DFT results

Within r2SCAN, the (100) surface of La3In2Ga3O12 in Ia-3d (remark: may be polar) is found to have a surface energy γ of 1.49 J m-2.

Within r2SCAN, the (210) surface of Mg3CdSe4 in Pmn2_1 is found to have a surface energy γ of 0.45 J m-2.

The (101) surface of Ca3Ga2Hf2SiO12 in I4_1/acd was studied in r2SCAN (remark: may be polar), where its surface energy γ equals 1.84 J m-2.

Within r2SCAN+rVV10, the (0001) surface of In2S in R-3m is found to have a surface energy γ of 0.36 J m-2.

Within r2SCAN+U, the (110) surface of NiTeO3 in Pnma is found to have a surface energy γ of 0.61 J m-2.

Within r2SCAN, the (211) surface of Sc3MgRu4 in Im-3m is found to have a surface energy γ of 1.81 J m-2.

Within r2SCAN, the (10-11) surface of rhombohedral La2NiMnO6 in R-3 is found to have a surface energy γ of 1.58 J m-2.

The (11-1) surface of Sr2Ca3Bi4 in P2_1/c was studied in r2SCAN+rVV10, where its surface energy γ equals 0.71 J m-2.

The (311) surface of CdSc2S4 thiospinel was studied in r2SCAN, where its surface energy γ equals 0.74 J m-2.

The (11-21) surface of HoRh6Ge4 in P-6m2 was studied in r2SCAN, where its surface energy γ equals 1.79 J m-2.

Within r2SCAN+rVV10, the (102) surface of MgZn3Se4 in I-42m is found to have a surface energy γ of 0.56 J m-2.

The (30-31) surface of Sc3Pd2In3 in P-62m was studied in r2SCAN, where its surface energy γ equals 1.34 J m-2.